DFT results

Within DFT (r2SCAN), an O atom (neighbours Ga at 1.82 Å (which has 4 O), Ga at 1.83 Å (4 O); 3.11 Å from the defect) at an O vacancy (charge 0; the missing O was bonded to 2 In, 1 Ga and 1 Zn; nearest metals Ga at 2.0 Å, Zn at 2.5 Å, In at 2.6 Å, In at 2.9 Å and Zn at 3.3 Å) in low-density a-InGaZnO4 model with ρ = 4.75 g·cm⁻³ (remark: such values missed their lab check; a learned potential made the glass) is found to have a nuclear quadrupole coupling constant C_Q of ¹⁷O of -5.73 MHz and an EFG asymmetry parameter η of 0.56.